Calculated properties

| Crystal | Symmetry | System | Functional | Result |
|---|---|---|---|---|
| rhombohedral Mg1 Ni1 O2 | R-3m, no. 166 | temperature: 300 | r2SCAN+U | 4-phonon to total scattering rate ratio τ_4ph⁻¹/τ_tot⁻¹ for heat-carrying modes (phonon BTE, r2SCAN+U, 300 K) 6.0 %; phonon mean free path at 50% cumulative lattice thermal conductivity at 300 K (BTE, r2SCAN+U) 48.2 nm; enhancement of lattice thermal conductivity by isotopic purification at 300 K (r2SCAN+U) 6.1 % |
| triclinic K3 Na3 Ni4 O8 | P1, no. 1 | temperature: 300 | r2SCAN+U | 4-phonon to total scattering rate ratio τ_4ph⁻¹/τ_tot⁻¹ for heat-carrying modes (phonon BTE, r2SCAN+U, 300 K) 15.7 %; phonon mean free path at 50% cumulative lattice thermal conductivity at 300 K (BTE, r2SCAN+U) 3.6 nm |
| monoclinic Na2 Ni1 O4 Pb1 | C2/c, no. 15 | temperature: 300 | r2SCAN+U | 4-phonon to total scattering rate ratio τ_4ph⁻¹/τ_tot⁻¹ for heat-carrying modes (phonon BTE, r2SCAN+U, 300 K) 3.6 %; phonon mean free path at 50% cumulative lattice thermal conductivity at 300 K (BTE, r2SCAN+U) 82.0 nm |